Computed values

Ca$_{2}$H$_{8}$Hf (Imm2) by DFT-r2SCAN => formation energy from the elements -0.56 eV per atom
C8H8BrN3O2S (P-1) by r2SCAN+rVV10 => formation energy from the elements -0.20 eV per atom
Ca$_{2}$Mg$_{6}$Zn$_{3}$ (P$\bar{6}$2m) by DFT-r2SCAN => formation energy from the elements -0.05 eV per atom
CaCoIn4 (Pmma) by DFT-r2SCAN => formation energy from the elements -0.24 eV per atom
PrPt (Pnma) by DFT-r2SCAN => formation energy from the elements -1.21 eV per atom; vs experimental value: PrPt (Cmcm): formation enthalpy = -206.9 kJ/mol (298 K, high temperature calorimetry)
Fr$_{2}$CuCr$_{4}$O$_{14}$·2H$_{2}$O (P$\bar{1}$) by r2SCAN+U => formation energy from the elements -1.57 eV per atom
Ba4ZnN (I41/a) by DFT-r2SCAN => formation energy from the elements -0.30 eV per atom
Cl$_{3}$KMn (Pnma) by r2SCAN+U => formation energy from the elements -1.91 eV per atom; vs experimental value: Cl3KMn (phase not stated): formation enthalpy = -223.4 kcal/mol (298 K, solution calorimetry)
C$_{30}$H$_{28}$Co$_{2}$N$_{6}$O$_{10}$ (P$\bar{1}$) by r2SCAN+rVV10 => formation energy from the elements -0.33 eV per atom
F$_{6}$Fr$_{2}$Nb (C2/m) by DFT-r2SCAN => formation energy from the elements -3.24 eV per atom
LaNbRu$_{2}$Ta (I$\bar{4}$m2) by DFT-r2SCAN => formation energy from the elements -0.26 eV per atom
Co$_{2}$HfZn (Fm$\bar{3}$m) by DFT-r2SCAN => formation energy from the elements -0.25 eV per atom